Simulation summary

r²SCAN predicts that a (112) slab of Hf2Os4AlSb in P4/mmm, no. 123 has a work function of 4.42 eV.
a learned potential, on a structure that the potential relaxed and DFT didn't gives Zr3B5Bi in P-3m1, no. 164 a volume by a learned potential, on a structure that it relaxed and DFT didn't of 12.89 Å³ per atom, a formation energy by a learned potential, on a structure that it relaxed and DFT didn't of -0.925 eV per atom and an energy above rivals by a learned potential, on a structure that it relaxed and DFT didn't of 35 meV per atom.